{"formula": "single oxygen vacancy co-decorated with H and F near the amorphous HfO2/amorphous SiO2 heterointerface", "case": "1.2 Å into the amorphous HfO2 from interface 1", "xc": "DFT (r2SCAN)", "remark": "one site in one model; the same calculation in HSE06 missed its lab check", "ε(+2/0) − E_VBM, a-HfO2 [eV]": 2.45}